Calculated properties

Crystal	Space group	System	Functional	Remark	Result
Nb5WMo4 (101)	P4/mmm	film thickness 12.5 Å	r2SCAN	-	surface energy 3.23 J/m²
Sr2Hg4In2BiSb	Cm	-	rMGGAC	-	density of states within about 0.4 eV of the Fermi level 0.254 states/eV per atom
UCu2Ge2 (100)	I4/mmm	film thickness 7.9 Å	optB86b-vdW	doubtful	work function 4.24 eV
Ge3SnPb4	Cm	-	SevenNet-l3i5 (machine-learned potential)	doubtful: it relaxed to a cell whose proportions differ from the given one's by over 8%	transverse speed of sound in a polycrystal 0.685 km/s; elastic Debye temperature 71.08 K